DFT results

crystal; case; functional; remark; result
amorphous form of InGaZnO4; "O atom (bonded to 3 Zn; to 1 In and 3 Zn without the defect; 2.10 Å from the defect) at interstitial H (charge +1; as a hydroxyl; nearest metals Zn at 2.4 Å, In at 2.7 Å, In at 2.9 Å, Zn at 2.9 Å and In at 2.9 Å)"; r²SCAN; "such values missed their lab check; a learned potential made the glass; includes a lasting rearrangement of the glass"; "electric quadrupole coupling constant C_Q of the O-17 nucleus 2.61 MHz; EFG asymmetry parameter η 0.14"
amorphous In-Ga-Zn oxide (In:Ga:Zn = 4:1:1); O atom (bonded to 2 In and 2 Zn at 1.97 to 2.14 Å), defect-free, quenched sample 3; r2SCAN with semicore states; "such values missed their lab check; a learned potential made the glass"; electric quadrupole coupling constant C_Q of the O-17 nucleus -1.31 MHz
a-InGaZnO (In:Ga:Zn = 2:1:2); "O atom (bonded to 2 In and 2 Ga; 3.51 Å from the defect) at interstitial H (charge +1; as a hydroxyl; nearest metals In at 2.5 Å, Ga at 2.7 Å, In at 2.7 Å, In at 2.9 Å and Ga at 2.9 Å)"; HSE06 on r2SCAN geometries; "such values missed their lab check; a learned potential made the glass"; electric quadrupole coupling constant C_Q of the O-17 nucleus -2.17 MHz